{"formula": "NaLiLa6Co4Zn2B4", "sg": "P4mm", "xc": "r2SCAN+rVV10", "volume per atom [Å³/atom]": 20.4}
{"formula": "Sr3BiI3", "sg": "Pm-3m", "case": "neutral I vacancy, I-rich", "xc": "r2SCAN+rVV10", "formation energy [eV]": 3.81}
{"formula": "Hf5NbC6", "sg": "P3112", "xc": "r2SCAN", "volume per atom [Å³/atom]": 12.2}
{"formula": "IrPt2", "sg": "P-3m1", "xc": "r2SCAN", "theoretical electronic band gap [eV]": 0.00}
{"formula": "CsRbSn2P2", "sg": "P3m1", "case": "(11-20) surface", "xc": "r2SCAN", "E_vac − E_VBM [eV]": 3.10}
{"formula": "Ni7Cu4Zn", "sg": "P63", "xc": "HSE06", "theoretical electronic band gap [eV]": 0.00}
{"formula": "Lu2O2S (lutetium oxysulfide)", "sg": "P-3m1", "case": "(01-12)-oriented surface", "xc": "r2SCAN", "surface energy [J/m2]": 1.12}
{"formula": "TiSi2O6", "sg": "C2/c", "case": "start: r²SCAN", "xc": "GW (G0W0@r2SCAN)", "theoretical electronic band gap [eV]": 6.35}
{"formula": "Ga4O5", "sg": "C2/c", "xc": "HSE06", "volume per atom [Å³/atom]": 14.4}
{"formula": "Ca5Sn2As6", "sg": "Pbam", "xc": "r2SCAN+rVV10", "theoretical electronic band gap [eV]": 0.27}
{"formula": "Sr8Bi3SbTe2", "sg": "Pm", "case": "point defect V_Te^0", "xc": "r2SCAN+rVV10", "vacancy-induced change in total magnetic moment [Bohr magnetons]": 0.00}
{"formula": "Mg3Pt7Au4", "sg": "Cmmm", "case": "(010) surface", "xc": "r2SCAN", "work function Φ [eV]": 4.70}